First-principles data

Formula  Symmetry  Functional  Formation energy [eV/atom]
HfPtSe2Te2  Pm  DFT (LDA)  -0.7